Compound	Case	Method	Remark	Result
bare (110) face of tungsten	reaction Hf(NMe2)4 → Hf(NMe2)3* + NMe2* (Hf(NMe2)4 = tetrakis(dimethylamido)hafnium) at a full inhibitor layer of diethyl disulfide (bound by Et2S2 → 2 C2H5S*; 2.7 per nm²), less one molecule per cell,, 1.48 nm² cell, gas at 10 Pa	transition-state theory on rev-vdW-DF2//r²SCAN+rVV10	not checked against measurements; an unconfirmed saddle; the inhibitors move aside, over an unknown barrier; the reference layer relaxed to a lower form; with estimated vibrations	log10(k/s⁻¹) from the adsorbed state at 250 °C 2.2
amorphous HfO2 surface with an OH density of 6.7 nm⁻²	reaction [C2H2N3]* + HfCl4 → Cl* + [C2H2N3]HfCl3* at a full inhibitor layer of 1,2,4-triazole (bound by triazole + OH* → C2H2N3* + H2O; 4.2 per nm²), 1.19 nm² cell	rev-vdW-DF2//r²SCAN+rVV10	not checked against measurements; one patch of a glass that a learned potential made	reaction energy to the adsorbed products, relative to the separated reactants -1.27 eV
clean TiN(100)	reaction Mo(cht)(CO)3 → C10H7MoO3* + H* (by C-H scission, on the surface's metal atoms; Mo(cht)(CO)3 = tricarbonyl(cycloheptatriene)molybdenum) at a full inhibitor layer of aniline (bound by aniline → C6H6N* + ½ H2; 4.5 per nm²), 1.78 nm² cell	r²SCAN+rVV10	not checked against measurements; from a constrained structure, not a true saddle; other bonds change too	ETS − E(separated reactants) 3.99 eV; reaction barrier from the adsorbed state 4.51 eV; ΔETS = ETS(with inhibitor) − ETS(without inhibitor), best site on each surface 4.70 eV
bare (0001) face of ruthenium	bis(cyclopentadienyl)dimethylhafnium adsorbed on a full inhibitor layer of acetylacetone (enol) (bound by Hacac → C5H7O2* + ½ H2; 2.5 per nm²), less one molecule per cell,, 1.57 nm² cell, gas at 10 Pa	transition-state theory on r²SCAN+rVV10	not checked against measurements; with estimated vibrations	log10 of the equilibrium fractional coverage by the intact molecule at 250 °C, ignoring reactions -3.2